transition state for the gas-phase silylation reaction MoO2I2 + SiH2Cl2 → MoO2(SiHCl2)I + HI, singlet path by ωB97X-D3(BJ) → r(H–I) for the bond being formed 1.71 angstrom, Mayer bond index for the forming H-I bond 0.64